DFT results

According to HSE06, interstitial oxygen near the interface between amorphous SiO<sub>2</sub> and the underlying amorphous InGaZnO<sub>4</sub> (4.7 Å inside amorphous InGaZnO<sub>4</sub> from interface 1, coordinated by 1 In, 1 O and 1 Zn in the +2 charge state and by 1 Ga, 1 In and 1 Zn in the -2 state) (remark: one site in one model; a metastable level; not converged with the cell's size; this method missed its lab check; includes rebonding) has an energy of the vertical -1 → -2 charge transition level measured from the valence band edge of amorphous InGaZnO<sub>4</sub> of 3.08 eV, a reorganisation energy released in charge state -2 after vertical charge transition from -1 of 1.76 eV and a ΔQ (-1/-2) of 8.0 amu^½ Å.